According to PBE, HfS₈TiZr₂ (I4̄2m, tetragonal) has a formation energy of -1.28 eV/atom. At the PET-MAD-S 1.6 (machine-learned potential) level, AlGaIn₄N₁₀Y₄ (Pm, monoclinic) shows a formation energy of -0.87 eV/atom.